Within r2SCAN+rVV10 on rescaled r2SCAN geometries, interstitial iodine diffusion in Pd (space group Fm-3m) (remark: not checked against measurements; run without spin, though r2SCAN would give the crystal moments; the small cell strains the interstitial, raising its energy; the small cell strains the saddle, raising its energy) is found to have an activation barrier for 3D migration neglecting zero-point vibrational energy of 0.55 eV and a 3D diffusion barrier with r2SCAN zero-point correction of 0.54 eV. An O atom (bonded to 3 Ga at 1.87 to 2.04 Å) in amorphous In-Ga oxide (In:Ga = 1:2) (defect-free, quenched sample 4) was studied in LAK on r2SCAN geometries (remark: such values missed their lab check; a learned potential made the glass), where its oxygen-17 quadrupolar coupling C_Q equals 5.77 MHz. The band of the bend of OH bonded to Ga and In (the lower in wavenumber of 2 such; one mode per cell) at the reacting site before the step O-H* + Si2Cl6 → O-Si(SiCl3)Cl2* + HCl (SiCl3 = trichlorosilyl) on a-InGaZnO4 surface at a coverage of 6.9 OH/nm² (A_cell = 1.2 nm²) was studied in DFT (PBEsol) (remark: not checked against measurements; one small patch, and a learned potential made the glass; less sure, as it couples to atoms that were held; rough, from few k-points), where its IIR per cell (in-plane, x + y) equals 55 km/mol. The band of the Hf-O stretch of OH bonded to two Hf (the lower in wavenumber of 2 such; one mode per cell) at the reacting site after the step O-H* + HfCl4 → O-HfCl3* + HCl on HfO2(-111) (monoclinic, hydroxylated, terminal OH 2.3/nm², bridging OH 2.3/nm²) (A_cell = 1.3 nm²) was studied in DFT (PBEsol) (remark: not checked against measurements; the product may have lower forms; less sure, as it couples to atoms that were held; rough, from few k-points), where its IIR per cell (in-plane, x + y) equals 97 km/mol. An O atom (bonded to 2 In and 1 Zn at 1.97 to 2.15 Å) in amorphous In-Ga-Zn oxide (In:Ga:Zn = 2:1:3) (defect-free, quenched sample 4) was studied in r2SCAN with semicore states (remark: such values missed their lab check; a learned potential made the glass), where its oxygen-17 quadrupolar coupling C_Q equals 3.01 MHz. Within ωB97X-D3(BJ), gas-phase Si(CH3)3(N(CH3)2) + PH3 ⟶ CH3Si(CH3)2PH2 + HN(CH3)2 is found to have a d(Si–P) of the new bond in the first product of 2.25 angstrom, a Si–P Mayer bond order in the first product (new bond) of 1.04, a Hirshfeld partial charge on the Si atom of the first product of 0.33 e, a d(H–N) of the new bond in the second product of 1.01 angstrom and a H–N Mayer bond order in the second product (new bond) of 0.98. Within PBE0-D3(BJ)//ωB97X-D3(BJ), the protonolysis reaction Ta(CH3)3Cl2(g) + CH3SH(g) → Ta(CH3S)(CH3)2Cl2(g) + CH4(g) (remark: the same calculation in ωB97M-V missed its lab check on activation energies) is found to have a singlet TS enthalpy relative to isolated reactants (T = 298 K) of 42.8 kJ mol⁻¹. The reaction O-SiMe(OMe)2* + O3 → O-Si(OMe)2(OOOMe)* (oxidant's insertion; following O-H* + SiMe(OMe)3 → O-SiMe(OMe)2* + MeOH; the grafted Si is bonded to one O of the surface) on α-cristobalite SiO2(101) with 4.9 single Si-OH groups per nm² (lateral cell area of 1.63 nm²) was studied in HSE06-D3(BJ)//r2SCAN+rVV10 (remark: not checked against measurements; other bonds change too), where its ΔE_rxn from the separated reactants to the product equals -2.74 eV. Within one-shot HSE06 on r2SCAN+rVV10 orbitals and geometries, a free-standing Hf0.5Zr0.5O2 slab (parent phase: monoclinic P21/c, orientation: (-111), cation layers: 5) (hafnium and zirconium occupying alternate planes, 5 H2O added to each face of the 44 Å² cell) (remark: not checked against measurements; some molecules are loosely bound and turn easily; sensitive to the arrangement of H) is found to have a change in ionization potential relative to the bare film (from the bulk VBM, averaged over both surfaces) of -1.46 eV. The yttrium–hydrogen complex (Y_Zr–H_i) in ZrSiO4 (space group I41/amd) (lowest-energy configuration for each charge state) was studied in DD-r2SCAN (remark: the pair may not be bound; not checked against measurements), where its lowest principal value of the force dipole tensor at defect charge q = -2, Fermi level at the top of the valence band (positive when it dilates the crystal) equals 10.7 eV, its intermediate principal value of the elastic dipole tensor (positive = expansive) for charge state -2, Fermi level at the VBM equals 17.5 eV and its largest elastic dipole eigenvalue at charge -2, Fermi energy at the valence-band maximum (positive if the lattice expands) equals 26.1 eV. the Si(OH)3-OSi(NH2)3 + OH⁻ reaction in water (Si–O cleavage, silicon oxynitride cluster model) (explicit solvation by 3 further H2O, 1 mol dm⁻³ etchant, by an associative mechanism) was studied in PBE0-D3(BJ)/SMD//B3LYP-D4 (remark: this method missed its lab check; the change with temperature is unreliable), where its log10 k (Eyring, per bond, k in s⁻¹, 80 °C, 1 M etchant) equals 3.3. Within HISS, the silicon–vacancy complex (SiAs–VAs) in zinc-blende GaAs (spin magnetic moments of 0 and 1 μB in charge states 0 and -1, respectively) (remark: one charge is never the lowest (negative U); such values missed their lab check) is found to have an E_abs for electron photoemission to the conduction band from q = -1 (vertical) of 0.80 eV and a vertical emission energy for radiative capture of a hole by the defect in charge state -1 of 0.92 eV. A surface Co atom (bonded to 9 Co, and to C and Al of the adsorbate; 0.1 Å above the adsorbate-free surface's top heavy atom) beside intact adsorbed AlEt3 on pristine Co(0001) (adsorption density 1.19 nm⁻²) was studied in r2SCAN on r2SCAN+rVV10 geometries (remark: partly dissociated, with a bond stretched by over 18%; at best metastable, as a reacted form is lower), where its ground-state Bader charge of Co equals -0.21 e, its final-state partial charge on Co from Bader analysis, including the charge of the core hole equals -0.21 e, its ground-state local spin moment of Co equals 1.52 μB and its spin moment on the cobalt atom in the core-hole final state equals 0.36 μB. [Ge(C6H5O7)]- in aqueous media (distorted trigonal pyramidal, singlet, ligand bound by 1 alcohol O and 2 carboxyl O, protonated at carboxyl O; ligand, in any protonation state: citrate) was studied in B3LYP-D4/C-PCM with no outer waters, where its bond length from Ge to the ligand's alcohol O equals 1.904 angstrom, its shortest germanium–carboxyl oxygen bond length equals 1.987 angstrom and its longest bond distance between Ge and a carboxyl O of the ligand equals 2.001 angstrom. Within r2SCAN+rVV10, layered hexagonal (held flat) AlN with Ga on 4.17% of the cation sites and Lu on 4.17% of the cation sites (stress-free, one quasi-random Al44Ga2Lu2N48 cell) is found to have an average volume per cation of 19.97 Å³ and a unit-cell c/a ratio of 1.263. Within LAK ΔSCF on r2SCAN geometries, a Ga atom (neighbours O at 1.91, 1.91, 1.99, 2.06 and 2.12 Å; H at 1.88 Å; nearest metal Zn at 2.86 Å; 1.88 Å from the defect) at interstitial H (charge -1; as H on metal; nearest metals In at 1.9 Å, Ga at 1.9 Å, Zn at 2.0 Å, Ga at 3.1 Å and Ga at 3.3 Å) in amorphous In-Ga-Zn oxide (In:Ga:Zn = 1:3:2) (remark: not checked against measurements; a learned potential made the glass; usually not the lowest form at this charge; without the cell's charged background, about 0.2 eV higher per unit of positive charge) is found to have a Ga 2p core-level shift (CLS) from the mean Ga binding energy in the pristine film of -0.23 eV.